germanium disulfide (No. 122), p-type conduction by HSE06 + SOC → maximum PF/τ at 300 K 29 ×10¹⁰ W/(m K² s), maximum PF/τ at 600 K 44 ×10¹⁰ W/(m K² s), maximum PF/τ at 900 K 46 ×10¹⁰ W/(m K² s)